Computed values

Formula & Space group & System & experiment & Theory & Result \\
\hline
Ba4O3(OH)2 & P-3m1 & - & - & G0W0 with the Bethe-Salpeter equation (from r²SCAN) & calculated optical gap by G0W0 and the Bethe-Salpeter equation 3.75 eV; energy of the lowest direct exciton by G0W0 and the Bethe-Salpeter equation 3.75 eV; calculated binding energy of the exciton that the optical gap counts 0.61 eV \\
ZrPtSn & P-62m & - & - & r2SCAN meta-GGA & calculated band gap 0.0 eV \\
rubidium fluoride (RbF) & R3m & - & RbF (NaCl structure, Fm-3m): band gap 10.3 eV & HSE06 hybrid DFT & calculated least direct gap 7.76 eV \\
Cu2PdCl4 & P-1 & no spin & - & HSEsol & formation energy -0.6 eV per atom \\